Simulation summary

## Pt6Ni2Al in C2/m, (100) surface, t_film = 8.1 Å
DFT (PBEsol) results
work function Φ: 5.09 eV

## Cu2Sn3 in R-3c, (0001) surface, t_film = 5.2 Å
DFT (PBEsol) results
work function Φ: 4.14 eV